Simulation summary

| compound | space group | measured | theory | ε_s |
|---|---|---|---|---|
| BiTeO4 | Cc | BiTeO4 (phase not stated): static permittivity 39 (ceramic, microwave frequency, sintered in oxygen) | r2SCAN meta-GGA | 34.3 |
| NaCa4(BO3)3 | Ama2 | - | r2SCAN meta-GGA | 15.1 |